Computed values

r2SCAN meta-GGA run on TiTa3 [P4/mmm, no. 123] finished: DOS at the Fermi level = 1.32 per eV per atom
r2SCAN+rVV10 run on Hg3UF6 [P-31m, no. 162] finished: DOS at the Fermi level = 0.083 per eV per atom
r2SCAN meta-GGA run on PdPt2Be3 [P-3m1, no. 164] finished: DOS at the Fermi level = 0.41 per eV per atom
r2SCAN meta-GGA run on La2RhSn2 [C2/m] finished: DOS at the Fermi level = 0.44 per eV per atom
r2SCAN meta-GGA run on Zr2Ti3Si4 [P21/c, no. 14] finished: DOS at the Fermi level = 0.56 per eV per atom
r2SCAN meta-GGA run on Zr3Cu4Ga2 [C2/m, no. 12] finished: DOS at the Fermi level = 0.60 per eV per atom
r2SCAN meta-GGA run on Ca2Pd3GaAl4 [P-4m2] finished: DOS at the Fermi level = 0.47 per eV per atom
r2SCAN meta-GGA run on Eu2TiSbO7 [Ima2, no. 46] finished: DOS at the Fermi level = 0.70 per eV per atom
r2SCAN meta-GGA run on Ti5Sn3Si [P63/mcm, no. 193] finished: DOS at the Fermi level = 0.65 per eV per atom
r2SCAN meta-GGA run on CaHfNbIr2 [I-4m2, no. 119] finished: DOS at the Fermi level = 0.53 per eV per atom
r2SCAN meta-GGA run on ZrCrIn5 [P4/mmm, no. 123] finished: DOS at the Fermi level = 0.39 per eV per atom
r2SCAN meta-GGA run on BaYNiS3 [Cmcm, no. 63] finished: DOS at the Fermi level = 0.21 per eV per atom
r2SCAN meta-GGA run on Sc7HfZr4 [P2/m, no. 10] finished: DOS at the Fermi level = 1.09 per eV per atom
r2SCAN meta-GGA run on HfCu6Zn6 [Immm, no. 71] finished: DOS at the Fermi level = 0.43 per eV per atom
r2SCAN meta-GGA run on Cr4SnSe8 [R-3m, no. 166] finished: DOS at the Fermi level = 0.37 per eV per atom
r2SCAN meta-GGA run on Y3Ga2Sn2 [Immm, no. 71] finished: DOS at the Fermi level = 0.57 per eV per atom
r2SCAN meta-GGA run on Y2Pd3ZnAl4 [P-4m2, no. 115] finished: DOS at the Fermi level = 0.62 per eV per atom
r2SCAN+rVV10 run on K3Pu3SbSe8 [R-3m] finished: DOS at the Fermi level = 0.68 per eV per atom
r2SCAN meta-GGA run on Ta4MoRh [P4/mmm, no. 123] finished: DOS at the Fermi level = 0.57 per eV per atom
r2SCAN meta-GGA run on Hf4AlAs [I422, no. 97] finished: DOS at the Fermi level = 0.33 per eV per atom
r2SCAN+rVV10 run on Ta2WSe2S4 [P3m1] finished: DOS at the Fermi level = 0.43 per eV per atom
r2SCAN meta-GGA run on MgNb5Rh6 [P2/m] finished: DOS at the Fermi level = 0.68 per eV per atom
r2SCAN meta-GGA run on SmZn2 [Imma, no. 74] finished: DOS at the Fermi level = 0.77 per eV per atom
r2SCAN+rVV10 run on SnBi3 [Pmm2, no. 25] finished: DOS at the Fermi level = 0.41 per eV per atom